Computed values

DFT (r2SCAN) run on Al4Ni2Ru3Nb (space group No. 38), (010) facet, thickness t = 8.4 Å finished: DOS within ~0.2 eV of E_F = 0.500 states/eV per atom
DFT (r2SCAN) run on MoVC (space group No. 156), (11-20) facet, thickness t = 4.4 Å finished: DOS within ~0.2 eV of E_F = 0.863 states/eV per atom